| Formula | Symmetry | Theory | Formation enthalpy [eV atom⁻¹] |
|---|---|---|---|
| hexagonal ScPtAl | P-62m | PBEsol | -1.12 |
| cubic V$_6$CoNi | Pm-3 | r2SCAN | -0.16 |